Computed values

| compound | symmetry | case | theory | RPBE formation energy with respect to the mixture of competing phases [meV atom⁻¹] |
|---|---|---|---|---|
| ZrSi₂O₆ | C2/c, No. 15 | compare: mixture | RPBE against the same mixture relaxed again | 13 |
| NbRh₆Be₅ | Immm, No. 71 | compare: mixture | RPBE against the same mixture relaxed again | 0.0 |